Task: estimate the GGA-PBEsol result for Cu2NiCo in P4/mmm (remark: doubtful: the cell and its end members may not have kept one structure).
Answer: energy of mixing ΔE$_{mix}$ (reference states: Ni$_3$Co and Cu$_3$Co, both in space group Pm$\bar{3}$m) 32.44 meV per atom